Formula	System	Theory	Remark	Result
clean W(110) surface	reaction Mo(cht)(CO)3 → C10H7MoO3* + H* (by C-H scission; Mo(cht)(CO)3 = tricarbonyl(cycloheptatriene)molybdenum) at a full inhibitor layer of pyridine (bound by pyridine → C5H4N* + ½ H2; 4.7 per nm²), in-plane cell area 1.48 nm²	rev-vdW-DF2//r2SCAN+rVV10	not checked against measurements; the inhibitors move aside, over an unknown barrier; the reference layer relaxed to a lower form	energy of the transition state with respect to the separated reactants 2.55 eV; activation barrier from the adsorbed state 3.09 eV; inhibitor-induced shift in transition-state energy (inhibited minus uninhibited surface, each at its best site) 7.80 eV
TiN(111), with a full layer of O in the places of the next N, and H on one O in three, carrying the product of O-H* + Ru(dmbd)(CO)3 → O-Ru(CO)3(dmbd·H)*	reaction Ru(CO)3(dmbd·H)* + H2 → RuH(CO)3* + dmbd·H2, in-plane cell area 0.93 nm²	r2SCAN+rVV10	the reference surface relaxed to a lower form	H–C separation at the saddle point for the bond that forms 1.58 Å; Ru–H separation at the saddle point for the bond that forms 1.73 Å; H-H distance at the transition state, for a bond that the reaction breaks 1.01 Å; lower limit on the imaginary-mode wavenumber at the TS 846 cm-1
amorphous HfO2 with 6.7 OH per nm²	reaction O-H* + Hf(NMe2)4 → O-Hf(NMe2)3* + HNMe2 (Hf(NMe2)4 = tetrakis(dimethylamido)hafnium) at a full inhibitor layer of 1-hexyne (bound by BuCCH + OH* → C6H9* + H2O; 5.0 per nm²), less one molecule per cell,, 1.19 nm² cell	rev-vdW-DF2//r2SCAN+rVV10	not checked against measurements; a surface atom is drawn up, over an unknown barrier; one patch of a glass that a learned potential made	reaction energy from the separated reactants to the adsorbed products 0.15 eV
clean Ru(0001) surface	reaction Ru(tmm)(CO)3 → Ru(tmm)(CO)2* + CO* (Ru(tmm)(CO)3 = tricarbonyl(trimethylenemethane)ruthenium) at a full inhibitor layer of diethyl sulfide (bound by Et2S → C2H5S* + C2H5*; 2.5 per nm²), in-plane cell area 1.57 nm²	rev-vdW-DF2//r2SCAN+rVV10	not checked against measurements; the inhibitors move aside, over an unknown barrier	reaction energy from the separated reactants to the adsorbed products -1.46 eV
amorphous SiO$_2$ surface with an OH density of 4.1 nm⁻²	reaction Si(OH)(OtBu)3 → C12H27O4Si* + H* (by O-H scission, and then H2O leaves to the gas; Si(OH)(OtBu)3 = tris(tert-butoxy)(hydroxy)silane) at a full inhibitor layer of (dimethylamino)trimethylsilane (bound by SiMe3(NMe2) + H* → SiC3H9* + C2H7N; 2.8 per nm²), in-plane cell area 1.45 nm²	r2SCAN+rVV10	not checked against measurements; one patch of a glass that a learned potential made; the slab has a lower form	reaction energy from the separated reactants to the adsorbed products 1.96 eV; reaction energy from the separated reactants to the separated products 2.13 eV